Computed values

- cubic NaRhAs [P2₁3]: rev-vdW-DF2 (remark: doubtful: it includes the strain energy of another functional's geometry) ΔEf -0.22 eV/atom
- rhombohedral VB₂ [R3̄m]: PET-OMat-S (machine-learned potential) ΔEf -0.61 eV/atom; vs observed: VB2 (hexagonal, P6/mmm): formation enthalpy = -203.9 kJ/mol
- rhombohedral Ti₃NbC₂N₂ [R3m]: SCAN+rVV10 (remark: doubtful: it includes the strain energy of another functional's geometry) ΔEf -1.41 eV/atom
- monoclinic Al₄Se₃S₂ [C2/m]: DFT-PBEsol ΔEf -0.76 eV/atom
- hexagonal SrPdCu₄ [P6̄m2]: DFT-PBEsol ΔEf -0.18 eV/atom
- Cd3Be2Se4Te [R3m]: r2SCAN+rVV10 ΔEf -0.59 eV/atom
- orthorhombic Ru₅CoAl₆ [Cmmm]: DFT-PBEsol ΔEf -0.62 eV/atom
- Hf3Ir2PdGaAl2 [Amm2]: PET-MAD-S 1.6 (machine-learned potential) ΔEf -0.93 eV/atom
- Ca3YPt4 [I4/mmm]: DFT-HSE06 ΔEf -1.02 eV/atom
- rhombohedral MgSn₃S₂Se₂ [R3̄m]: DFT (LDA) (remark: doubtful: it includes the strain energy of another functional's geometry) ΔEf -0.62 eV/atom
- hexagonal Re₆CoNi [P6̄m2]: DFT-r2SCAN ΔEf 0.10 eV/atom
- orthorhombic Cu₃SbTe₄ [Pmm2], Aem2-ordered: PET-OMat-S (machine-learned potential) ΔEf -0.03 eV/atom
- tetragonal TmMn₂Ge₂ [I4/mmm]: SCAN+rVV10 (remark: doubtful: it includes the strain energy of another functional's geometry) ΔEf -0.53 eV/atom
- CaLaMn4As4 [P4/mmm]: DFT (LDA) (remark: doubtful: it includes the strain energy of another functional's geometry) ΔEf -0.37 eV/atom
- monoclinic V₄CuAgGa₂ [Pm]: PET-OMat-S (machine-learned potential) ΔEf -0.03 eV/atom
- hexagonal UAu₂ [P6/mmm]: DFT-r2SCAN (remark: not the ground state; doubtful: it relaxed to a cell whose proportions differ from the given one's by over 8%) ΔEf -0.48 eV/atom
- rhombohedral HfTi₃C₃Si [R3m]: r2SCAN+SOC (remark: doubtful: it includes the strain energy of another functional's geometry) ΔEf -0.94 eV/atom
- teepleite (Na₂H₄BO₄Cl): AM05 (remark: doubtful: it includes the strain energy of another functional's geometry) ΔEf -1.68 eV/atom
- tetragonal Cd₂ZnS₃ [I4/mmm]: SevenNet-l3i5 (machine-learned potential) ΔEf -0.48 eV/atom
- monoclinic NaRuO₃ [P2₁/m]: SevenNet-0 (machine-learned potential) ΔEf -1.18 eV/atom
- trigonal CoAg₂Cu₃ [P3m1]: DFT-PBEsol ΔEf 0.21 eV/atom
- monoclinic LuBiSi₂O₇ [C2]: MACE-MPA-0 (machine-learned potential) ΔEf -2.87 eV/atom
- monoclinic TiNi₅ [C2/m]: r2SCAN+rVV10 ΔEf -0.25 eV/atom
- NiV2MoO6 [R3]: DFT-r2SCAN (remark: not the ground state; doubtful: it includes the strain energy of another functional's geometry) ΔEf -2.12 eV/atom